DFT results

tetragonal NbAl3 (I4/mmm), zinc diffusion by exchange with a vacancy, on Al's site, paired with a vacancy of Al, rich limits set by the pure elements or spontaneous vacancies, ignoring other compounds; r²SCAN (remark: this method missed its lab check; diffusion in real samples may be far faster); Q with thermal equilibrium vacancies (Nb-rich limit): 3.08 eV; Q with thermal equilibrium vacancies (Al-rich limit): 3.72 eV
tetragonal Ru2Al3 (I4/mmm), rhenium diffusion by exchange with a vacancy, on Al's site, paired with a vacancy of Al, rich limits set by the pure elements or spontaneous vacancies, ignoring other compounds; PBEsol on r2SCAN geometries (remark: the same calculation in r2SCAN missed its lab check; diffusion in real samples may be far faster); Q with thermal equilibrium vacancies (Ru-rich limit): 2.81 eV; Q with thermal equilibrium vacancies (Al-rich limit): 3.92 eV
cubic ZrN (Fm-3m), indium diffusion by exchange with a vacancy, on N's site, paired with a vacancy of N, rich limits set by the pure elements or spontaneous vacancies, ignoring other compounds; RPBE on r2SCAN geometries (remark: the same calculation in r2SCAN missed its lab check; diffusion in real samples may be far faster); Q with thermal equilibrium vacancies (Zr-rich limit): 2.71 eV; Q with thermal equilibrium vacancies (N-rich limit): 4.68 eV
orthorhombic ZrSi2 (Cmcm), magnesium diffusion by exchange with a vacancy, on Si's site, paired with a vacancy of Si, axes c < a < b, rich limits set by the pure elements or spontaneous vacancies, ignoring other compounds; optB86b-vdW on r2SCAN geometries (remark: the same calculation in r2SCAN missed its lab check; diffusion in real samples may be far faster); Q with thermal equilibrium vacancies (Zr-rich limit): 1.16 eV; Q with thermal equilibrium vacancies (Si-rich limit): 2.17 eV
hexagonal Pd2Si (P-62m), germanium diffusion by exchange with a vacancy, on Pd's site, paired with a vacancy of Pd, rich limits set by the pure elements or spontaneous vacancies, ignoring other compounds; RPBE on r2SCAN geometries (remark: the same calculation in r2SCAN missed its lab check; diffusion in real samples may be far faster); Q with thermal equilibrium vacancies (Pd-rich limit): 2.02 eV; Q with thermal equilibrium vacancies (Si-rich limit): 1.03 eV
trigonal Ta2N (P-31m), magnesium diffusion by exchange with a vacancy, on Ta's site, paired with a vacancy of Ta, rich limits set by the pure elements or spontaneous vacancies, ignoring other compounds; PBEsol on r2SCAN geometries (remark: the same calculation in r2SCAN missed its lab check; diffusion in real samples may be far faster); Q with thermal equilibrium vacancies (Ta-rich limit): 6.58 eV; Q with thermal equilibrium vacancies (N-rich limit): 5.00 eV
Ti2CN (I41/amd), Ca migration by the vacancy mechanism, an ordered alloy, on Ti's site, paired with a vacancy of Ti; PBEsol on r2SCAN geometries (remark: the same calculation in r2SCAN missed its lab check; diffusion in real samples may be far faster); Ea for diffusion, equilibrium cv, vs. bulk Ti: 10.52 eV
TaN (P-62m), Ga migration by the vacancy mechanism, on Ta's site, paired with a vacancy of Ta, rich limits set by the pure elements or spontaneous vacancies, ignoring other compounds; PBEsol on r2SCAN geometries (remark: the same calculation in r2SCAN missed its lab check; may not be converged with the cell's size; diffusion in real samples may be far faster); Q with thermal equilibrium vacancies (Ta-rich limit): 7.62 eV; Q with thermal equilibrium vacancies (N-rich limit): 4.93 eV
cubic TiC (Fm-3m), lithium diffusion by exchange with a vacancy, on Ti's site, paired with a vacancy of Ti, rich limits set by the pure elements or spontaneous vacancies, ignoring other compounds; PBEsol on r2SCAN geometries (remark: the same calculation in r2SCAN missed its lab check; a lower path may be missing; diffusion in real samples may be far faster); Q with thermal equilibrium vacancies (Ti-rich limit): 8.39 eV; Q with thermal equilibrium vacancies (C-rich limit): 7.72 eV
cubic HfC (Fm-3m), tin diffusion by exchange with a vacancy, on Hf's site, paired with a vacancy of Hf, rich limits set by the pure elements or spontaneous vacancies, ignoring other compounds; PBEsol on r2SCAN geometries (remark: the same calculation in r2SCAN missed its lab check; a lower resting form isn't counted; a lower path may be missing; diffusion in real samples may be far faster); Q with thermal equilibrium vacancies (Hf-rich limit): 12.40 eV; Q with thermal equilibrium vacancies (C-rich limit): 11.18 eV
hexagonal TaSi2 (P6_222), rhodium diffusion by exchange with a vacancy, on Si's site, paired with a vacancy of Si, rich limits set by the pure elements or spontaneous vacancies, ignoring other compounds; optB86b-vdW on r2SCAN geometries (remark: the same calculation in r2SCAN missed its lab check; diffusion in real samples may be far faster); Q with thermal equilibrium vacancies (Ta-rich limit): 1.90 eV; Q with thermal equilibrium vacancies (Si-rich limit): 2.58 eV
Hf (P63/mmc), Cr migration by the vacancy mechanism, on Hf's site, paired with a vacancy of Hf; optB86b-vdW on r2SCAN geometries (remark: the same calculation in r2SCAN missed its lab check on differences between solutes); activation energy of diffusion with equilibrium vacancies: 3.12 eV; extrinsic diffusion activation energy (fixed vacancy concentration): 0.80 eV
cubic Ta (Im-3m), iron diffusion by exchange with a vacancy, on Ta's site, paired with a vacancy of Ta; optB86b-vdW on r2SCAN geometries (remark: the same calculation in r2SCAN missed its lab check on differences between solutes); activation energy of diffusion with equilibrium vacancies: 4.38 eV; extrinsic diffusion activation energy (fixed vacancy concentration): 1.19 eV
hexagonal Os (P6_3/mmc), scandium diffusion by exchange with a vacancy, on Os's site, paired with a vacancy of Os; PBEsol on r2SCAN geometries (remark: the same calculation in r2SCAN missed its lab check on differences between solutes); activation energy of diffusion with equilibrium vacancies: 6.27 eV; extrinsic diffusion activation energy (fixed vacancy concentration): 2.79 eV
hexagonal WC (P-6m2), cadmium diffusion by exchange with a vacancy, on W's site, paired with a vacancy of W, rich limits set by the pure elements or spontaneous vacancies, ignoring other compounds; optB86b-vdW on r2SCAN geometries (remark: the same calculation in r2SCAN missed its lab check; diffusion in real samples may be far faster); Q with thermal equilibrium vacancies (W-rich limit): 9.71 eV; Q with thermal equilibrium vacancies (C-rich limit): 9.22 eV
orthorhombic RhSi (Pnma), antimony diffusion by exchange with a vacancy, on Si's site, paired with a vacancy of Si, axes b < a < c, rich limits set by the pure elements or spontaneous vacancies, ignoring other compounds; optB86b-vdW on r2SCAN geometries (remark: the same calculation in r2SCAN missed its lab check; diffusion in real samples may be far faster); Q with thermal equilibrium vacancies (Rh-rich limit): 2.60 eV; Q with thermal equilibrium vacancies (Si-rich limit): 4.17 eV